Simulation summary

Ru substituting for Si at the (101) twin boundary in C54 TiSi2 (1.24 solute atoms per nm², with a the shortest axis and c the longest) was studied in r2SCAN meta-GGA (remark: not checked against measurements), where its E_seg (best site, relative to the matching site in bulk TiSi2, negative if bound) equals -1.10 eV.